Computed values

compound, symmetry, case, method, remark, result
gaseous SnCl2(OtBu), -, name: (tert-butoxo)dichlorotin, B2GP-PLYP-D3(BJ)//ωB97X-D3(BJ), not checked against measurements, vertical ionization energy 8.82 eV; vertical electron affinity 2.91 eV; adiabatic electron affinity 3.77 eV; anion vertical detachment energy 4.40 eV
cubic tantalum(IV) carbide (TaC), "Fm-3m, #225", N at a vacancy trap on the Ta sublattice, r2SCAN+rVV10 on rescaled r2SCAN geometries, not checked against measurements, log10 of the vacancies per host atom needed to trap half of the N (100 °C) -39.4; log10 of the vacancies per host atom needed to trap half of the N (400 °C) -22.4; log10 of the vacancies per host atom needed to trap half of the N (800 °C) -14.5
gaseous MoS2, -, name: molybdenum disulfide, ωB97X-D3(BJ), -, Hirshfeld charge on the Mo atom 0.53 e; Hirshfeld charge on each S atom -0.26 e; Hirshfeld spin population on the Mo atom 2.00; Hirshfeld spin population on each S atom 0.00
alpha-aluminum(III) oxide, -, "Ruᵢ defect, minimum-energy configuration at every charge state", HSE06, the supercell may bias an open shell's anisotropy; not checked against measurements, "change in formation energy at a hydrostatic volume change of -1.5% (charge +3, Fermi level at the valence band top) 467 meV; change in formation energy at a hydrostatic volume change of +1.5% (charge +3, Fermi level at the valence band top) -451 meV; change in formation energy at -2% biaxial strain in the (001) plane (charge +3, Fermi level at the valence band top) 694 meV; change in formation energy at +2% biaxial strain in the (001) plane (charge +3, Fermi level at the valence band top) -35 meV; change in formation energy at -1% strain under uniaxial stress along [100] in the most favourable orientation (charge +3, Fermi level at the valence band top) 117 meV; change in formation energy at +1% strain under uniaxial stress along [100] in the most favourable orientation (charge +3, Fermi level at the valence band top) 0 meV"
cyclo[CH2CH2CH2CHCH] adsorbed on Sc/Si-terminated ScSi(010) (axes c < a < b), -, -, rev-vdW-DF2, the program warned about an electronic state, shortest bond from adsorbate C to surface Sc 2.27 Å; longest C-C bond length within the adsorbate 1.54 Å
bare (110) face of molybdenum, -, "reaction [C5H4N]* + Ru(EtCp)2 → EtCp* + [C5H4N]Ru(EtCp)* (Ru(EtCp)2 = bis(ethylcyclopentadienyl)ruthenium) at a full inhibitor layer of pyridine (bound by pyridine → C5H4N* + ½ H2; 4.6 per nm²), A = 1.54 nm², P = 10 Pa", transition-state theory on rev-vdW-DF2//r2SCAN+rVV10, "not checked against measurements; from a constrained structure, not a true saddle; with estimated vibrations", log10 of the rate constant of the reaction from the adsorbed state in s⁻¹ (250 °C) -43.8
gaseous MnS2⁺, -, "triplet, rearranged, cation of: manganese disulfide", ωB97X-D3(BJ), -, Hirshfeld charge on the Mn atom 0.65 e; Hirshfeld charge on each S atom 0.17 e; Hirshfeld spin population on the Mn atom 3.27; Hirshfeld spin population on each S atom -0.63
otherwise hydrogen-terminated Si(111) surface, -, "reaction SiH2Cl2(g) → SiHCl2* + H* (dissociative adsorption) at two neighbouring top atoms (bare Si and bare Si), lateral cell area of 1.15 nm²", transition-state theory on rev-vdW-DF2//r2SCAN+rVV10, r2SCAN+rVV10 missed its lab check on barriers, "log10 of the rate of crossing the barrier in s⁻¹ (from the gas at 1 Torr, per free site, 400 °C) 4.5; log10 of the rate of crossing the barrier in s⁻¹ (from the gas at 1 Torr, per free site, 600 °C) 4.0; log10 of the rate of crossing the barrier in s⁻¹ (from the gas at 1 Torr, per free site, 800 °C) 3.7; log10 of the rate of crossing the barrier in s⁻¹ (from the gas at 1 Torr, per free site, 1000 °C) 3.5"
clean Si-Co-Si trilayer-terminated CoSi₂(111), -, "Cl atom (bonded to Si and Co of the surface) of reacted HfCl4 (split into Cl3Hf (on Co and Si) and Cl (on Co and Si)), surface coverage 0.91 nm⁻²", RPBE ΔSCF on r2SCAN+rVV10 geometries, not checked against measurements; other products may be lower, "core-level Cl 2p3/2 binding-energy shift (relative to Cl bonded to Hf in gaseous HfCl4, after adding the adsorbate-free surface's work function) -2.11 eV"
amorphous InGaZnO4, -, "mean spectrum of 8 random O atoms, defect-free, quenched sample 5, 1 eV broadening, energy scale calibrated to ZnO's measured peak", r2SCAN with half a core hole, not checked against measurements; a learned potential made the glass, peak cross-section of the O K-edge absorption (1st of 2 peaks) 0.98 Mb; peak cross-section of the O K-edge absorption (2nd of 2 peaks) 1.01 Mb
orthorhombic nickel monosilicide (NiSi), "Pnma, #62", "site-exchange disorder, LRO parameter 0.90, ordered = 1, random = 0", PBEsol, -, density of states at the Fermi level 0.31 states/(eV atom); energy above the perfect crystal 0.091 eV/atom
W 6-atom cluster supported on TiN(111) with a complete NH layer occupying the next layer of N sites, -, "lowest total energy among the structures sampled, no cluster-surface reaction", r2SCAN+rVV10, "this method missed its lab check; a larger cell may hold a lower, longer shape; rests on an intact structure that is metastable against reacting with the surface; an idealized termination", binding energy per atom against isolated adatoms (positive if bound) 1.22 eV; energy to detach one atom as an isolated adatom 2.15 eV; energy per atom relative to the bulk metal 3.03 eV; binding energy per atom against free atoms (positive if bound) 5.33 eV; energy to split into adsorbed clusters of 4 and 2 atoms 1.80 eV; energy to split into adsorbed clusters of 3 and 3 atoms 3.03 eV
the reaction CH3C(C)NCCH* → CH3C(C)NC* + CH* on Co/Si-terminated CoSi(100), -, -, rev-vdW-DF2, not checked against measurements, reaction energy (each species adsorbed separately) 0.13 eV
a-SiO₂ with an OH site density of 4.1 sites/nm², -, "reaction C4H10O3P* + H* → C4H10 + HO3P* at a full inhibitor layer of butylphosphonic acid (bound by BuPO3H2 + OH* → PC4H10O3* + H2O; 3.4 per nm²), slab cell with a surface area of 1.45 nm²", transition-state theory on HSE06-D3(BJ)//r2SCAN+rVV10, r2SCAN+rVV10 missed its lab check on layers' densities and losses; one patch of a glass that a learned potential made; other bonds change too; the loss may only thin the layer; the slab has a lower form; with estimated vibrations, "log10 of the net rate per site in s⁻¹, ignoring competing reactions (150 °C) -28.4; log10 of the net rate per site in s⁻¹, ignoring competing reactions (250 °C) -20.5; log10 of the net rate per site in s⁻¹, ignoring competing reactions (350 °C) -15.2; log10 of the net rate per site in s⁻¹, ignoring competing reactions (450 °C) -11.3"
D024 HfPt₃, "P6₃/mmc, #194", geometry optimized at the r²SCAN level, PBEsol, -, "product ρλ of resistivity and mean free path (constant mean free path, along a) 104 ×10⁻¹⁶ Ω m²; product ρλ of resistivity and mean free path (constant mean free path, along c) 49.5 ×10⁻¹⁶ Ω m²; product ρλ of resistivity and mean free path (constant mean free path, from the conductivity's mean over directions) 76.2 ×10⁻¹⁶ Ω m²"
unsupported 5-cation-layer HfO₂ (111) slab cleaved from the centrosymmetric orthorhombic Pbcn phase, -, "indexing cell 4.9 × 5.7 × 5.2 Å, biaxial strain: -1.5%, adsorbates: none", r2SCAN+rVV10, "not checked against measurements; the film left that phase as it relaxed, and what it became depends on the search; the k-mesh can miss a band edge", ionisation energy (mean of both faces) 7.35 eV; electron affinity (mean of both faces) 2.78 eV; calculated band gap (counting any surface states) 4.57 eV
"surface-bound CH₂CH on IrSi (011) in the b < a < c axis setting, Si-terminated", -, -, rev-vdW-DF2, -, shortest bond from adsorbate C to surface Si 1.86 Å; shortest bond from adsorbate C to surface Ir 2.21 Å; C-H bond length within the adsorbate 1.10 Å; C-C bond length within the adsorbate 1.53 Å
"monoclinic HfO₂, space group P21/c, doped with magnesium (3.12% of cation sites) and containing 1.56% compensating oxygen vacancies", -, "coherent with the (001) plane of the polar phase at -1% biaxial strain, in its own most stable orientation, one SQS supercell (Hf₃₁MgO₆₃)", r2SCAN, not checked against measurements, "mean static permittivity (at fixed strain) 16.9; static permittivity normal to the film (at fixed strain, with its long axis along the film's normal and its twofold axis in the film's plane) 14.6; mean optical permittivity 4.51; lowest principal static permittivity (at fixed strain) 14.2; middle principal static permittivity (at fixed strain) 18.0; highest principal static permittivity (at fixed strain) 18.5"
reaction CH₃C(CH)(CH₃)NH₂* + O* → CH₃C(C)(CH₃)NH₂* + OH* on the Ru(0001) surface, -, -, rev-vdW-DF2, this method missed its lab check, activation barrier from the separately adsorbed reactants 1.39 eV
(10-10) slab in vacuum with 4 cation layers cleaved from bulk wurtzite GaN (space group P6_3mc), -, uncovered surfaces, one-shot HSE06 on r2SCAN+rVV10 orbitals and geometries, not checked against measurements, surface energy (mean of both faces) 1.79 J/m²; energy relative to the bulk wurtzite (P63mc) phase 460.7 meV per cation
gas-phase reaction SiH4 + HF → SiH3F + H2, -, -, transition-state theory on CCSD(T)//PBE0-D3(BJ), not checked against measurements; the barrier from the reactants' complex may be much higher, log10 of the rate per molecule in s⁻¹ under 100 Pa of the co-reactant (200 °C) -11.5; log10 of the rate per molecule in s⁻¹ under 100 Pa of the co-reactant (300 °C) -8.7; log10 of the rate per molecule in s⁻¹ under 100 Pa of the co-reactant (400 °C) -6.8
gaseous Ga(NEtMe)2, -, name: bis(ethylmethylamido)gallium, ωB97X-D3(BJ), -, shortest Ga-N distance (center to ligand) 1.851 Å; longest Ga-N distance (center to ligand) 1.862 Å; N-Ga-N angle 115 degrees
cubic ruthenium monosilicide (RuSi), "Pm-3m, #221", "free-standing wire, 0.81 nm across and running along [100],, wire stoichiometry Ru₆Si₆, 12 atoms in the 1D unit cell", PBEsol + non-self-consistent spin-orbit coupling on rescaled r2SCAN geometries, "functionals differ widely on its moments; its moments gain little, and may vanish with more k-points", density of states at the Fermi level 0.857 states/(eV atom)
BeSe, F-43m, "coherent twin boundary on (111), a rotation twin, repeated every 36 Å", TASK on r2SCAN geometries, not checked against measurements; a shift away from the gap comes only from the repetition, calculated band gap narrowing -0.045 eV; valence band edge relative to the perfect crystal's 0.008 eV; conduction band edge relative to the perfect crystal's 0.053 eV